Computed values

Zn₂ScGa₃O₈ (No. 166) was studied in r2SCAN+D3(BJ)-ATM, where its volume equals 10.6 Å³/atom.